Calculated properties

monoclinic HfO2(-111), initially bare, with O replaced by 2 Cl at 0.8 per nm², recoil ejection of Hf from the surface, kick along the outward normal to the Hf atom, which has 5 Hf-O and 2 Hf-Cl bonds to the surface and lies 1.77 Å below the highest atom, 1.31 nm² cell at 0 K; DFT-r2SCAN; mean length of its Hf-O bonds to the surface before the kick: 2.12 angstrom; mean length of its Hf-Cl bonds to the surface before the kick: 2.76 angstrom; initial Bader charge of the Hf recoil atom: 2.61 e; average QTAIM charge of the Cl atoms directly bonded to it before the impulse: -0.69 e; average QTAIM charge of the O atoms directly bonded to it before the impulse: -1.30 e